formula & space group & system & theory & remark & result \\
\hline
InSbSe & - & two-dimensional crystal & HSEsol & doubtful & E$_{vac}$ − E$_{CBM}$ 3.73 eV \\
orthorhombic HfSc$_{5}$Au$_{8}$ & No. 65 & - & r²SCAN & - & average bond length from Hf to its 5 closest atoms 2.896 angstrom \\
orthorhombic Ta$_{6}$Mo$_{5}$Co & No. 71 & (001) slab, 13.5 Å film & PBEsol & - & work function Φ 4.76 eV \\
trigonal Fe$_{3}$Co$_{2}$Ni & No. 156 & (11$\bar{2}$0) slab, 6.1 Å film & HISS & not the ground state; doubtful: it includes the strain energy of another functional's geometry & surface formation energy 1.16 J m-2 \\
triclinic Sc$_{6}$P$_{2}$As$_{3}$Sb & No. 2 & substitutional tellurium on the arsenic site (Te$_{As}$) (site 1 of 2), 1 in 9 & PBEsol & - & substitution energy 0.39 eV \\
tetragonal VTiTaO$_{6}$ & No. 102 & neutral oxygen interstitial (O$_{i}$), 36-atom cell & HSE06 & - & net μ$_{spin}$ per cell 6 μ_B; largest atomic spin magnetic moment 1.492 μ_B \\
TaNb2W2Mo & - & (100) film, about 10 Å thick (on the ordered crystal's own axes), with Ti for the outermost Mo & EV93 & - & work function Φ 3.32 eV \\
rhombohedral WB$_{2}$ & No. 166 & - & OFR2 & - & N(E) within ~0.4 eV of E$_{F}$ 0.277 states/eV per atom \\
Hf2NbGe & P4/mmm & - & r²SCAN & - & calculated E$_{gap}$ 0.00 eV \\
Co8BC3 & C2/m & - & MACE-MPA-0 (machine-learned potential) & - & Debye temperature from elastic wave velocities 436.0 K \\
CuSe2 & - & (10-10) film, about 10 Å thick, with Te for the outermost Se & HSE06 & - & N(E) within ~0.2 eV of E$_{F}$ 0.412 states/eV per atom \\
orthorhombic Zr$_{6}$Ru$_{5}$Pd & No. 71 & - & PBEsol & - & lowest optical phonon frequency at Γ (imaginary shown as negative) 85.56 cm-1 \\